Calculated properties

According to r2SCAN, B-Ta₂O₅ (space group C2/c, No. 15) (under 2 GPa) has a mean electron mass of 1.77 m_e.